Simulation summary

compound	symmetry	method	mean distance from Si to its 4 nearest neighbours [Å]
Al4Ga4SiGe3O20	No. 1	GGA-PBE	1.653
Sn2SiGe	Imm2	GGA-PBE	2.582